DFT results

TiTaPt₂AlCu₃ (Pmm2, #25) (-3% biaxial strain in the (001) plane) was studied in r²SCAN, where its longest Al–neighbour distance in the first coordination sphere equals 2.836 Å and its εzz (z normal to the (001) plane) equals 4.674 %.
ordered Ta₈Al₀.₅Ga₀.₅ (C2/m, #12) (at 7.5 GPa) was studied in r²SCAN, where its longest Al–neighbour distance in the first coordination sphere equals 3.371 Å and its volumetric strain equals -3.525 %.
IrCo2Cu2Al (Imm2) (at 3 GPa) was studied in PBEsol, where its longest Al–neighbour distance in the first coordination sphere equals 2.697 Å and its volumetric strain equals -1.520 %.
Within r²SCAN, Ag₅Pd₃Al (Imm2, #44) (+2.4% biaxial strain in the (010) plane) is found to have a longest Al–neighbour distance in the first coordination sphere of 2.996 Å and an εzz (z normal to the (010) plane) of -2.504 %.
Within r²SCAN, IrCoRhAl₄ (Amm2, #38) (-2% biaxial strain in the (001) plane) is found to have a longest Al–neighbour distance in the first coordination sphere of 3.021 Å and an εzz (z normal to the (001) plane) of 1.165 %.
ordered Al₃Te₃.₅Se₀.₅ (Pm, #6) (at 1.5 GPa) was studied in r2SCAN+D3(BJ), where its longest Al–neighbour distance in the first coordination sphere equals 3.186 Å and its volumetric strain equals -4.756 %.
GaAlSe₃ (Cmc2₁, #36) (+1.2% biaxial strain in the (010) plane) was studied in r2SCAN+D3(BJ), where its longest Al–neighbour distance in the first coordination sphere equals 2.661 Å and its εzz (z normal to the (010) plane) equals -0.668 %.
Within r²SCAN, In4AlP4Sb (Imm2) (-1.5% biaxial strain in the (001) plane) is found to have a longest Al–neighbour distance in the first coordination sphere of 2.415 Å and an εzz (z normal to the (001) plane) of 1.606 %.
Within r²SCAN, Ag7Al (Fmmm) is found to have a longest Al–neighbour distance in the first coordination sphere of 2.894 Å.
Cu₄ScInAl₂S₄Se₄ (C2, #5) (-2% biaxial strain in the (100) plane) was studied in r²SCAN, where its longest Al–neighbour distance in the first coordination sphere equals 2.391 Å and its εzz (z normal to the (100) plane) equals 2.007 %.
Within r²SCAN, Al₃B₄P₅As₂ (Imm2, #44) (+0.75% biaxial strain in the (010) plane) is found to have a longest Al–neighbour distance in the first coordination sphere of 2.389 Å and an εzz (z normal to the (010) plane) of -0.304 %.
Within r²SCAN, Mo₂Co₃Al (Cmmm, #65) is found to have a longest Al–neighbour distance in the first coordination sphere of 2.701 Å.
Within r²SCAN, AlIn₂Sb₃ (Imm2, #44) (+2% uniaxial strain along [100]) is found to have a longest Al–neighbour distance in the first coordination sphere of 3.723 Å and an average strain perpendicular to the loading direction of -0.015 %.
Co₂Ni₂AgAl₅ (P2/m, #10) (at 2 GPa) was studied in r²SCAN, where its longest Al–neighbour distance in the first coordination sphere equals 3.098 Å and its volumetric strain equals -1.170 %.
MnGaAl3 (Imma) (+0.75% biaxial strain in the (001) plane) was studied in PBEsol, where its longest Al–neighbour distance in the first coordination sphere equals 3.124 Å and its εzz (z normal to the (001) plane) equals -0.285 %.
Within r²SCAN, TiTaCo₂Al₄ (Pmm2, #25) is found to have a longest Al–neighbour distance in the first coordination sphere of 3.012 Å.